Computed values

When the Ti2WAl (110) surface (space group Fm-3m, No. 225) (6.7 Å slab) is calculated with PET-OMAD-S (machine-learned potential), the surface formation energy is 2.23 J/m².
When the KLiZnTe2 (100) surface (space group C2/m, No. 12) (18.0 Å slab) is calculated with r2SCAN, the electron affinity χ is 2.36 eV.